Calculated properties

PBE gives the (110) surface of TaNbTc2 (Fm-3m) (6.8 Å film) (remark: doubtful) a density of states within about 0.2 eV of the Fermi energy of 0.878 states/eV per atom. PW91 predicts that a (111) film of Zr (about 10 Å thick, with Ta for the outermost Zr) has a density of states within about 0.2 eV of the Fermi energy of 1.728 states/eV per atom. r²SCAN gives the (110) surface of fcc Ir (Fm-3m) (8.1 Å film) a density of states within about 0.2 eV of the Fermi energy of 1.154 states/eV per atom. PBE predicts that the (001) Hg2Mg surface (C2/m, #12) (d_slab = 20.3 Å) has a density of states within about 0.2 eV of the Fermi energy of 0.362 states/eV per atom. RPBE gives a (10-10)-oriented film of CuSn (around 7 angstroms thick, outermost tin swapped out for aluminum) a density of states within about 0.2 eV of the Fermi energy of 0.435 states/eV per atom. r2SCAN+rVV10 predicts that a (001) film of Cu (about 14 Å thick, with Pd for the outermost Cu) has a density of states within about 0.2 eV of the Fermi energy of 0.416 states/eV per atom. PBEsol gives the (11-20) InBiAsSb surface (R3m, #160) (d_slab = 4.1 Å) a density of states within about 0.2 eV of the Fermi energy of 0.363 states/eV per atom. PBEsol gives the (110) anatase IrO2 surface (d_slab = 4.1 Å) a density of states within about 0.2 eV of the Fermi energy of 0.933 states/eV per atom. LDA gives the (001) Al3Y2As2 surface (C2/m, #12) (d_slab = 14.0 Å) a density of states within about 0.2 eV of the Fermi energy of 0.337 states/eV per atom. r2SCAN+SOC predicts that the (11-20) W2TaN3 surface (P-6m2, #187) (d_slab = 8.7 Å) has a density of states within about 0.2 eV of the Fermi energy of 0.429 states/eV per atom. r²SCAN predicts that the (11-20) surface of TiNbN2 (P-6m2) (7.3 Å film) has a density of states within about 0.2 eV of the Fermi energy of 0.457 states/eV per atom. PBEsol predicts that NiNaSe2 (C2/c, #15) has a density of states within about 0.2 eV of the Fermi energy of 0.667 states/eV per atom. PBEsol gives the (110) surface of B2 CaCd (Pm-3m) (16.0 Å film) (remark: doubtful) a density of states within about 0.2 eV of the Fermi energy of 0.680 states/eV per atom. r²SCAN predicts that the (100) NiIrTi2Si2 surface (Pmn21, #31) (d_slab = 5.6 Å) has a density of states within about 0.2 eV of the Fermi energy of 0.943 states/eV per atom. PBEsol predicts that a (0001) film of Te (about 14 Å thick, with Se for the outermost Te) has a density of states within about 0.2 eV of the Fermi energy of 0.384 states/eV per atom. r2SCAN+rVV10 predicts that the (111) L12 ZnPt3 surface (Pm-3m, #221) (d_slab = 11.2 Å) has a density of states within about 0.2 eV of the Fermi energy of 0.837 states/eV per atom. PBEsol predicts that the (010) surface of Pd4Co2Si3 (Amm2) (5.2 Å film) has a density of states within about 0.2 eV of the Fermi energy of 0.708 states/eV per atom, a degree of spin polarisation around E_F of -55.36 % and a max. atomic spin moment m_s of 0.855 μB. r²SCAN gives the (001) surface of Ni3Al4 (C2/m) (13.7 Å film) (remark: doubtful) a density of states within about 0.2 eV of the Fermi energy of 0.491 states/eV per atom. LDA gives a (110)-oriented film of BPC2 (t_film ≈ 11 Å, surface ∥ parent {112}_tet, Al replacing the outermost B) a density of states within about 0.2 eV of the Fermi energy of 0.131 states/eV per atom. r²SCAN gives the (11-20) surface of ZnSnBi2 (R3m) (6.9 Å film) a density of states within about 0.2 eV of the Fermi energy of 0.553 states/eV per atom. WC gives NiCo2Fe (P4/mmm, #123) a density of states within about 0.2 eV of the Fermi energy of 1.142 states/eV per atom, a mean magnitude of the group velocity on the Fermi surface of 2.844 10⁵ m/s, a degree of spin polarisation around E_F of -62.26 % and a max. atomic spin moment m_s of 2.390 μB. vdW-DF2 predicts that the (110) NiPtSi2 surface (P4mm, #99) (d_slab = 4.6 Å) has a density of states within about 0.2 eV of the Fermi energy of 0.229 states/eV per atom. PBE predicts that the (100) D023 Al3Ti surface (I4/mmm, #139) (d_slab = 5.8 Å) has a density of states within about 0.2 eV of the Fermi energy of 0.693 states/eV per atom. revPBE gives the (010) Sn8AuPd surface (C222, #21) (d_slab = 11.5 Å) a density of states within about 0.2 eV of the Fermi energy of 0.435 states/eV per atom.